DFT results

* SnTeS4 (No. 10): r2SCAN+rVV10 shifted to the HSE06 gap calculated onset above band gap 0.39 eV, onset of direct absorption at 10 per μm 1.97 eV, direct absorption at 589 nm 20 per μm, efficiency of an ideal solar cell 0.5 μm thick by direct absorption 20.8 %
* Rh14CuZn (No. 123): r²SCAN interband ε2 (0.5 eV) 223, interband ε2 (0.75 eV) 147, interband ε2 (1 eV) 110, interband ε2 (1.25 eV) 72, interband ε2 (1.5 eV) 50, interband ε2 (2 eV) 27
* KCu7S4 (No. 1): r²SCAN hole mass (at 15° from a) 0.73 m_e, hole mass (at 18° from [11−1]) 0.94 m_e, hole mass (at 18° from [1−1−1]) 5.2 m_e
* melilite-type Ca2MgGe2O7: r²SCAN gap slope with pressure 34.6 meV/GPa, calculated gap slope with log volume -2.98 eV, calculated least direct gap slope with log volume -1.98 eV, hydrostatic bulk modulus 86.3 GPa
* GaSn2Ge (No. 122): r²SCAN plasma frequency 4.28 eV, rms Fermi velocity 6.38 ×10⁵ m/s, resistivity times mean free path 19.2 ×10⁻¹⁶ Ω m², lowest plasma frequency 4.17 eV, highest plasma frequency 4.51 eV, resistivity times mean free path along best axis 18.1 ×10⁻¹⁶ Ω m²
* TaMnRuRh (No. 216): r²SCAN elastic constant (C11) 349 GPa, elastic constant (C12) 173 GPa, elastic constant (C44) 123 GPa
* CsCaCrF6 (No. 74): r2SCAN+U quadrupole coupling size (Ca) 3.33 MHz, highest NQR line (Ca) 0.697 MHz, field gradient Vzz (Cr) 3.42 ×10²¹ V/m², field gradient's asymmetry (Cr) 0.02, quadrupole coupling size (Cr) 12.4 MHz, highest NQR line (Cr) 6.21 MHz
* Cd2UTcO8 (No. 65): r2SCAN shifted to the HSE06 gap refractive index at long wavelengths 2.41, electronic permittivity 5.83, refractive index at 589 nm 2.67, birefringence at long wavelengths 0.471, birefringence at 589 nm 0.506, onset of direct absorption at 1 per μm 2.06 eV
* Ni3Pt (No. 59): r²SCAN electrons per atom (filled shells, Ni 3d) 8.8, band centre from the Fermi level (filled shells, Ni 3d) -2.17 eV, electrons per atom (filled shells, Pt 5d) 9.0, band centre from the Fermi level (filled shells, Pt 5d) -4.05 eV
* TiRh5As (P4/mmm): r²SCAN interband ε2 (0.5 eV) 50, interband ε2 (0.75 eV) 45, interband ε2 (1 eV) 41, interband ε2 (1.25 eV) 37, interband ε2 (1.5 eV) 25, interband ε2 (2 eV) 27
* ordered FeTe0.5Se0.5 (No. 99): r2SCAN+rVV10 mean Bader charge (Fe) 0.63 e, mean Bader charge (Te) -0.50 e, mean Bader charge (Se) -0.75 e
* La2YbS4 (No. 122): r²SCAN electrons per atom (filled shells, La 5d) 1.8, electrons per atom (filled shells, La 4f) 0.2, band centre from the valence band top (filled shells, La 4f) -3.27 eV, electrons per atom (filled shells, Yb 5d) 1.4, electrons per atom (filled shells, Yb 4f) 13.8, band centre from the valence band top (filled shells, Yb 4f) -0.07 eV
* Na4USe5 (No. 87): r2SCAN+rVV10 energy above hull 52 meV/atom, cohesive energy 3.69 eV/atom, density 4.89 g/cm³, formation energy with spin-orbit coupling -1.304 eV/atom
* Y6RhAl2 (No. 189): r²SCAN mean Bader charge (Y) 1.23 e, mean Bader charge (Rh) -2.98 e, mean Bader charge (Al) -2.21 e
* Ti8PtSn2 (No. 12): r²SCAN mean Bader basin volume (Ti) 14.1 Å³, mean Bader basin volume (Pt) 26.7 Å³, mean Bader basin volume (Sn) 27.2 Å³
* Lu2Ti4O11 (No. 15): r²SCAN electrons per atom (filled shells, Lu 5d) 1.1, band centre from the valence band top (filled shells, Lu 5d) -2.62 eV, electrons per atom (filled shells, Lu 4f) 14, band centre from the valence band top (filled shells, Lu 4f) -1.49 eV, electrons per atom (filled shells, Ti 3d) 2.0, band centre from the valence band top (filled shells, Ti 3d) -2.84 eV